First-principles data

DFT-PBEsol run on tetragonal TaRu3Si2 (P4/mmm) finished: elastic stiffness constant C33 = 413.4 GPa, elastic stiffness constant C44 = 89.95 GPa, VRH Poisson's ratio = 0.332, polycrystalline longitudinal sound velocity = 6.085 km s⁻¹, isotropic aggregate VS = 3.050 km s⁻¹, θD from elastic constants = 429.8 K